[PET-MAD-S 1.6 (machine-learned potential)] Y3ScTe8 (#5): vt (polycrystal) = 1.800 km/s, Debye characteristic temperature from elastic data = 191.7 K
[r2SCAN] RbK2OsO4 (I-4m2), (100) surface, 6.3 Å film: highest spin magnetic moment among all atomic sites = 0.397 μB
[MACE-MPA-0 (machine-learned potential)] chalcopyrite magnesium silicon diphosphide (#122), Sc atom occupying a Mg lattice site, site fraction 1/16: substitutional energy = -0.43 eV
[r2SCAN] TlSe-type InGaTe2 (I4/mcm), Cd substituting for In, 1 in 8: a = 8.470 Å, c = 6.798 Å, average bond length at the dopant site (10 nearest neighbors) = 3.491 Å, lattice volume change on a per-atom basis = -1.544 %
[HSE06] YAl3N4 (#221) (remark: doubtful: the cell and its end members may not have kept one structure): mixing enthalpy with respect to Fm-3m YN and Fm-3m AlN = 489.8 meV atom⁻¹
[PET-OMat-S (machine-learned potential)] CrRh5 (Cm): polycrystalline shear modulus in the Voigt-Reuss-Hill approximation = 112.9 GPa, Hill-averaged Young's modulus = 294.6 GPa, Poisson's ratio from the Hill-averaged bulk and shear moduli = 0.304, longitudinal sound velocity vl (polycrystalline) = 5.915 km/s, vt (polycrystal) = 3.136 km/s, Debye characteristic temperature from elastic data = 436.5 K
[r2SCAN] iridium(IV) oxide (#136), As atom occupying an O lattice site, site fraction 1/16 (remark: doubtful): substitutional energy = 4.06 eV
[r2SCAN] HfPdGe (#157), Ga atom occupying a Ge lattice site (next to 6 Hf and 3 Pd), site fraction 1/9: substitutional energy = 0.44 eV
[LDA] LaZn2In, (001)-oriented film, film thickness ~8 Å, plane indexed on the ordered lattice, Sn replacing the outermost In atoms: work function = 3.49 eV
[r2SCAN] silver bismuth ditelluride (#166), neutral missing Ag atom, 28-atom cell, chemical potentials of the pure elements: ΔEf = 0.14 eV
[HSE06] BeZnTe2 (#8): calculated maximum bandgap in the neighbourhood of the Fermi energy = 2.777 eV, calculated highest occupied to lowest unoccupied eigenvalue gap = 2.777 eV
[HSE06] Au4InSb (P2/c), Ni substituting for Au (site 1 of 2), 1 in 16 (remark: doubtful: it includes the strain energy of another functional's geometry): substitutional energy = 0.14 eV
[HSE06] ScNi5Al4 (#123), Ag atom occupying a Ni lattice site (14-fold site), site fraction 1/20: electronic density of states near the Fermi level (within about 0.4 eV) = 0.342 states/eV per atom
[PBEsol] Cu3AgBi2O8 (#2): volume per atom = 11.9 Å3/atom
[SevenNet-l3i5 (machine-learned potential)] K5HBr4 (#139), Rb atom occupying a K lattice site (next to 6 Br), site fraction 1/15: substitutional energy = 0.06 eV
[PBEsol] K2Li2SnTe4, (110)-oriented film, around 9 Å in thickness, indices relative to the ordered structure's axes: a = 7.396 Å, b-axis lattice constant = 8.638 Å, average distance from each atom to its closest neighbor = 2.900 Å, thickness t measured between outermost atomic centres = 7.787 Å
[PBEsol] LaScSn6 (#123), neutral missing La atom, supercell of 32 atoms: electronic density of states near the Fermi level (within about 0.4 eV) = 0.521 states/eV per atom
[r2SCAN] BaPt2As (Fddd): calculated Eg = 0.00 eV
[PBEsol] Hf2GeSb (#194): electronic density of states near the Fermi level (within about 0.4 eV) = 0.473 states/eV per atom
[r2SCAN] IrAg2CuAl4 (#156), (11-20)-oriented surface, 8.4 Å slab (remark: doubtful: the cells may differ in a second way, such as a distortion that only some of them made, so their differences needn't come from the stated change): electronic density of states near the Fermi level (within about 0.2 eV) = 0.317 states/eV per atom
[HISS+SOC] molybdenum hemicarbide (#58), (010)-oriented surface, 5.2 Å slab: work function = 3.58 eV [measured: Mo2C (phase not stated): work function = 4.74 eV]
[HSE06] HgTl (#221), (110)-oriented surface, 5.3 Å slab (remark: doubtful: it includes the strain energy of another functional's geometry): E_surf = 0.26 J/m2
[AM05] strontium tin oxide (#63), (110)-oriented surface, 9.2 Å slab (remark: doubtful: it includes the strain energy of another functional's geometry): E_surf = 1.12 J/m2
[r2SCANh] ordered PbS0.75Se0.25 (#47), Te atom occupying a Se lattice site, site fraction 1/4: calculated maximum bandgap in the neighbourhood of the Fermi energy = 1.026 eV, calculated highest occupied to lowest unoccupied eigenvalue gap = 1.026 eV
[LDA] LaAuSn (#216), (110)-oriented surface, 4.9 Å slab (remark: doubtful: it includes the strain energy of another functional's geometry): E_surf = 1.14 J/m2
[MACE-MPA-0+D3(BJ) (machine-learned potential)] ZrSnS2Se2 (#2), Bi atom occupying a Sn lattice site, site fraction 1/4: substitutional energy = 0.55 eV
[BEEF-vdW] La2Y3 (#166): volume per atom = 34.3 Å3/atom
[PBEsol] NiTaO4 (#109), (110)-oriented surface, 4.6 Å slab: highest spin magnetic moment among all atomic sites = 0.727 μB
[PBEsol] Sr3In4Al2 (#12): calculated Eg = 0.00 eV
[PET-OMat-S (machine-learned potential)] Rh2MoO6 (P42/mnm), (001) surface, 9.0 Å film: E_surf = 1.51 J/m2
[LDA] In3AlAsSb3 (#156), neutral In-on-Sb antisite (site 3 of 3), supercell of 32 atoms: electronic density of states near the Fermi level (within about 0.4 eV) = 0.173 states/eV per atom
[SevenNet-0 (machine-learned potential)] Ca2RhN2 (#139), (001)-oriented surface, 6.1 Å slab: E_surf = 0.45 J/m2